Simulation summary

formula & space group & system & functional & remark & result \\
\hline
CrTi2Se6(20-1) surface & C2/m, #12 & outermost layer 3 Se, subsurface CrTi2 & r2SCAN+rVV10 & - & moment within spheres of topmost atoms (Cr) 2.68 μB \\
double perovskite Nd2CoMnO6(10-1) surface & - & outermost layer O, subsurface O, O and Nd2CoMn & r2SCAN+U & 4f moments left out & moment within spheres of topmost atoms (Co) 2.47 μB; moment within spheres of topmost atoms (Mn) 2.69 μB \\
Sr-122(103) surface & I4/mmm, #139 & outermost layer Fe, subsurface As & DFT-r2SCAN & - & moment within spheres of topmost atoms (Fe) 2.93 μB \\
EuRh2P2(101) surface & I4/mmm, #139 & outermost layer a half-occupied layer of Eu, subsurface Rh & DFT-r2SCAN & - & moment within spheres of topmost atoms (Eu) 6.80 μB \\
Co6Ge2B(011) surface & Amm2, #38 & outermost layer Co, subsurface Ge & DFT-r2SCAN & - & moment within spheres of topmost atoms (Co) 1.96 μB \\
Ta4MoFe(100) surface & P4/mmm, #123 & outermost layer a half-occupied layer of Ta2Mo, subsurface Ta2Fe & DFT-r2SCAN & - & moment within spheres of topmost atoms (Fe) 1.55 μB \\
MnOF2 & P21/c & (11-1) surface, ending in F over F and MnF & DFT-r2SCAN & - & moment within spheres of topmost atoms (Mn) 3.76 μB; moment within spheres of topmost atoms (O) 0.35 μB \\
Zr4Co2In4Sn(100) surface & P2/m, #10 & outermost layer a half-occupied layer of Sn, subsurface In & DFT-r2SCAN & - & moment within spheres of topmost atoms (Co) 1.10 μB \\
Pb2CrF7 & P21/c & (10-2) surface, ending in F over F, F and F & r2SCAN+U & - & moment within spheres of topmost atoms (Cr) 2.38 μB \\
LaMnSi2(100) surface & Cmcm, #63 & outermost layer LaMnSi2, subsurface LaMnSi2 & DFT-r2SCAN & - & moment within spheres of topmost atoms (Mn) 3.66 μB \\
cubic double perovskite NaBa2OsO6(100) surface & - & outermost layer a half-occupied layer of Ba, subsurface O & DFT-r2SCAN & - & moment within spheres of topmost atoms (Os) 0.38 μB \\
kotoite-type cobalt orthoborate(001) surface & - & outermost layer Co, subsurface 2 O & r2SCAN+U & - & moment within spheres of topmost atoms (Co) 2.49 μB \\
GdNiGe3(010) surface & Cmmm, #65 & outermost layer 2 Ge, subsurface Ni & DFT-r2SCAN & - & moment within spheres of topmost atoms (Gd) 7.13 μB \\
GdAl & Cmcm & (110) surface, ending in half a plane of Gd over half a plane of Gd and Al & DFT-r2SCAN & - & moment within spheres of topmost atoms (Gd) 7.55 μB \\
manganese gallate(100) surface & Fd-3m, #227 & outermost layer a half-occupied layer of Mn, subsurface 2 O & r2SCAN+U & - & moment within spheres of topmost atoms (Mn) 4.02 μB \\
BiCo2BP2O10(100) surface & P21/m, #11 & outermost layer B (out of BO2), subsurface 2 O, 2 O (out of BO2) and O & r2SCAN+U & - & moment within spheres of topmost atoms (Co) 2.61 μB \\
tetragonal copper manganese arsenide(111) surface & - & outermost layer As, subsurface Mn & DFT-r2SCAN & - & moment within spheres of topmost atoms (Mn) 4.10 μB \\
VAuAl(101) surface & P4/nmm, #129 & outermost layer Au, subsurface V & DFT-r2SCAN & - & moment within spheres of topmost atoms (V) 2.07 μB \\
manganese phosphorus triselenide(0001) surface & R-3, #148 & outermost layer 3 Se, subsurface P & r2SCAN+rVV10 & - & moment within spheres of topmost atoms (Mn) 4.38 μB \\
chromium(III) sulfide(10-10) surface & P-31c, #163 & outermost layer Cr3S4, subsurface Cr2S4 & DFT-r2SCAN & - & moment within spheres of topmost atoms (Cr) 2.55 μB \\
SrCrP2O7(011) surface & P21/c, #14 & outermost layer Sr, subsurface a half-occupied layer of O, Cr and O & r2SCAN+U & - & moment within spheres of topmost atoms (Cr) 2.99 μB \\
Pu3Co & Cmcm & (021) surface, ending in Pu over PuCo & DFT-r2SCAN & - & moment within spheres of topmost atoms (Pu) 5.17 μB; moment within spheres of topmost atoms (Co) 1.07 μB \\
CuMg2(PO4)2 & P-1 & (001) surface, ending in O over O and Mg & DFT-r2SCAN & - & moment within spheres of topmost atoms (Cu) 0.69 μB \\
LaMnTeO6 & C2/c & (001) surface, ending in half a plane of La over O & r2SCAN+U & - & moment within spheres of topmost atoms (Mn) 3.27 μB \\
Ca2CuFeO3S & P4/nmm & (100) surface, ending in Ca2CuFeO3S over Ca2CuFeO3S & DFT-r2SCAN & - & moment within spheres of topmost atoms (Fe) 3.56 μB \\
Ca2MnIr3 & R-3m & (0001) surface, ending in half a plane of Mn over Ca & DFT-r2SCAN & - & moment within spheres of topmost atoms (Mn) 3.90 μB \\
triclinic perovskite bismuth nickelate(112) surface & - & outermost layer O, subsurface O and 2 O & r2SCAN+U & - & moment within spheres of topmost atoms (Ni) 1.63 μB \\
YCrSeO6(0001) surface & P-31c, #163 & outermost layer a half-occupied layer of CrSe, subsurface 3 O & r2SCAN+U & - & moment within spheres of topmost atoms (Cr) 0.72 μB \\
Heusler Co2MnSi(110) surface & Fm-3m, #225 & outermost layer Co2MnSi, subsurface Co2MnSi & DFT-r2SCAN & - & moment within spheres of topmost atoms (Co) 1.34 μB; moment within spheres of topmost atoms (Mn) 3.61 μB \\
C10H10Cl4MnN2(22-1) surface & C2/c, #15 & outermost layer H (out of HCl), subsurface a half-occupied layer of H, Cl (out of HCl) and CH & r2SCAN+rVV10 & - & moment within spheres of topmost atoms (Mn) 4.32 μB \\
dicalcium manganate(101) surface & I4/mmm, #139 & outermost layer a half-occupied layer of O, subsurface Ca & r2SCAN+U & - & moment within spheres of topmost atoms (Mn) 2.43 μB \\
CoPt4(101) surface & I4/mmm, #139 & outermost layer a half-occupied layer of Co, subsurface Pt & DFT-r2SCAN & - & moment within spheres of topmost atoms (Co) 2.24 μB; moment within spheres of topmost atoms (Pt) 0.14 μB \\